Formula & Space group & Case & Theory & Remark & Result \\
\hline
Al(CH3)3 adsorbed on Al-terminated RuAl(100) precovered with 1.9 dmbd per nm² & - & 1.61 nm² cell, dmbd: 2,3-dimethylbutadiene & rev-vdW-DF2 & - & total net Bader charge summed over the adsorbate atoms -0.33 e; change in surface work function after adsorption 0.14 eV; highest harmonic wavenumber of the adsorbate 3015 1/cm \\
bare NiSi (010) substrate (Pnma axes, b < a, c) & - & C atom (bonded to 3 H and C; one of 6 alike) of intact adsorbed SiH2(NHtBu)2, adsorption density 0.44 nm⁻² & RPBE ΔSCF on r2SCAN+rVV10 geometries & not checked against measurements; the thin slab distorts; the surface is metastable, as it has a lower form; the hole is probably overscreened in this small cell & core-level C 1s binding-energy shift (relative to C bonded to 3 H and C in gaseous SiH2(NHtBu)2, after adding the adsorbate-free surface's work function) 0.02 eV \\
CH$_{2}$C on Al/Rh-terminated RhAl(110) in the presence of preadsorbed AlCl (4.9 × 10¹⁴ cm⁻²) & - & periodic surface cell of 1.01 square nanometres & optB88-vdW//rev-vdW-DF2 & the same calculation in rev-vdW-DF2 missed its lab check on clean surfaces & energy of formation from CH$_{4}$(g) and H$_{2}$(g) 2.85 eV; ΔΔE_ads vs. clean surface (positive = weaker binding) 0.21 eV \\
monoclinic (P21/c) ZrO2 with Al on 12.5% of the cation sites and compensating vacancies on 3.12% of the O sites, with the dopants filling adjacent cation planes in turn, normal to the polar phase's c axis & - & stress-free, Zr28Al4O62 cell & DFT-LDA & not checked against measurements; the monoclinic phase is strongly distorted & shortest edge length of the pseudo-cubic unit cell 5.065 angstrom; pseudocubic lattice parameter b$_{pc}$, with a$_{pc}$ ≤ b$_{pc}$ ≤ c$_{pc}$ 5.095 angstrom; pseudocubic long-axis length 5.267 angstrom \\
amorphous multicomponent oxide with In, Ga and Zn cations in a mole ratio of 1:3:6 & - & Ga atom (bonded to 4 O; 3.94 Å from the defect) at an O vacancy (charge +2; the missing O was bonded to 2 Ga and 1 Zn; nearest metals Ga at 1.6 Å, Ga at 2.0 Å, Zn at 2.4 Å, Ga at 3.3 Å and Zn at 3.3 Å) & HSE06 on r2SCAN geometries & such values missed their lab check; a learned potential made the glass; includes a lasting rearrangement of the glass; the sign means little, as η is near 1 & ⁷¹Ga QCC (C_Q) 14.6 MHz \\
Ir interstitial in a-Si$_{4}$O$_{5}$N$_{2}$ & - & q = +1, average of the lowest-energy sites of the cells & r2SCAN meta-GGA & this method missed its lab check; a learned potential made the glass & separation of the iridium atom from its closest neighbor 1.90 angstrom \\
ZrSiO4 & I41/amd & vacancy of O next to interstitial H, charge 0, spin 1/2, about Cs symmetry, nucleus: H with 1 Si at 1.47 Å and 1 Zr at 2.36 Å, part of the defect, 2.81 Å from the atom with the most spin & DD-PBE0 on HSE06 geometries & this charge is never the stable one & ¹H isotropic hyperfine coupling constant -4.63 MHz; ¹H dipolar hyperfine coupling T (A∥ = a$_{iso}$ + 2T) 10.4 MHz; integrated spin magnetization in the atom's Voronoi volume 0.140 electrons \\
HfSiO$_{4}$ & I4$_{1}$/amd & vanadium on the Hf site, charge 0, spin 1/2, about D2d symmetry, nucleus: O with 1 Si at 1.63 Å, 1 V at 2.05 Å and 1 Hf at 2.27 Å, 2.05 Å from the atom with the most spin, mean of 4 alike & PBEsol on HSE06 geometries & the sign means little, as η is near 1 & ¹⁷O quadrupole coupling constant -3.92 MHz \\
anatase TiO2 & I41/amd & Zn on Ti's site, charge -1, spin 1/2, about C2v symmetry, nucleus: O with 2 Ti at 2.07 Å and 1 Zn at 2.21 Å, with the most spin & HSE06 hybrid DFT & this charge is never the stable one & ¹⁷O A$_{iso}$ -49.8 MHz; ¹⁷O anisotropic HFCC A$_{aniso}$ (A∥ = A$_{iso}$ + 2A_aniso) -131 MHz; ¹⁷O quadrupole coupling constant -14.5 MHz; asymmetry parameter η 0.25; integrated spin magnetization in the atom's Voronoi volume 0.900 electrons; integrated s spin density inside the atomic PAW sphere 0.013 electrons \\
amorphous multicomponent oxide with In, Ga and Zn cations in a mole ratio of 3:1:2 & - & In atom (neighbours O at 2.11, 2.13, 2.16, 2.22, 2.33 and 2.39 Å; nearest metal Ga at 2.90 Å; 3.64 Å from the defect) at an O vacancy (charge +2; the missing O was bonded to 1 In, 2 Ga and 1 Zn; nearest metals Zn at 2.2 Å, Ga at 2.3 Å, Ga at 2.4 Å, In at 2.5 Å and Zn at 3.4 Å) & LAK ΔSCF on r2SCAN geometries & not checked against measurements; a learned potential made the glass; without the cell's charged background, about 0.2 eV higher per unit of positive charge & ΔE$_{B}$(In 3d) with respect to the pristine-film In average 0.17 eV \\
HfO$_{2}$($\bar{1}$11) in its monoclinic phase, terminated by 2.3 terminal and 2.3 bridging OH per square nanometre, with OH then replaced by F at a density of 3.1 per square nanometre & - & recoil ejection of Hf from the surface, Hf launched straight out along the surface normal, E$_{recoil}$ = 24.01 eV, 6×Hf-O + 1×Hf-F bonds, 2.01 Å under the highest atom, A = 1.31 nm², T = 0 K, one run & r2SCAN molecular dynamics & - & potential energy change at 10.3 fs 1.81 eV; potential energy change at 20.8 fs 4.66 eV; potential energy change at 32.8 fs 7.36 eV; potential energy change at 46.3 fs 10.52 eV; potential energy change at 64.3 fs 13.11 eV; potential energy change at 86.8 fs 14.25 eV \\
BN & F$\bar{4}$3m & C–Be defect pair (C$_{\mathrm{N}}$–Be$_{\mathrm{B}}$), minimum-energy configuration at every charge state & HSE06 hybrid DFT & the pair may not be bound; not checked against measurements & relaxation volume ΔV$_{rel}$ of the -2 charge state, Fermi energy at the valence band edge 5.4 Å3; relaxation volume for q = -2, E$_{F}$ at the CBM 4.3 Å3; sensitivity of the defect formation energy to biaxial tensile strain in the (001) plane, charge state -2, electron chemical potential at the VBM -211 meV/%; slope of defect formation energy vs. tensile strain, uniaxial stress along [110], charge -2, Fermi level at the valence band edge -107 meV/% \\